DFT results

crystal & case & method & remark & Mg 2p3/2 relative binding energy (substrate line set to zero) [eV] \\
\hline
bare MgO(100) & surface Mg atom (bonded to H and 5 O; level with the adsorbate-free surface's top heavy atom; one of 2 alike) beside intact adsorbed SiH3(NiPr2), coverage 0.71 per nm² & PBEsol ΔSCF on r2SCAN+rVV10 geometries & its lab check passed, but had no case like this & 0.42 \\